DFT results

crystal & system & method & remark & result \\
\hline
reaction Ir(cyclo[CCH2CH2CHCHCH2CH2CH])(EtCp)* → Ir(EtCp)* + cyclo[CCH2CH2CHCHCH2CH2CH]* on Si-terminated IrSi(011) (axes b < a < c) & - & RPBE//rev-vdW-DF2 & the path may rise further; the barrier may be far too high, as the path may not begin at the reactant's lowest pose; only an estimate, as no saddle converged & forward activation barrier from the adsorbed reactant 0.90 eV \\
a shorted capacitor of wurtzite AlN (0001) between Mo(110) electrodes & 8 cation planes thick, bcc Mo strained to fit the film, abrupt single-domain model, polarized from bottom to top, with one N moved from the film's outermost layer into the electrode at the top interface, one per 42 Å², neutral cell, planes counted from the interface that the polarization points away from & r2SCAN+rVV10 & not checked against measurements & polar cation–anion offset (out of plane, cation plane no. 1) 0.59 Å; polar cation–anion offset (out of plane, cation plane no. 2) 0.58 Å; polar cation–anion offset (out of plane, cation plane no. 3) 0.58 Å; polar cation–anion offset (out of plane, cation plane no. 4) 0.58 Å; polar cation–anion offset (out of plane, cation plane no. 5) 0.58 Å; polar cation–anion offset (out of plane, cation plane no. 6) 0.58 Å \\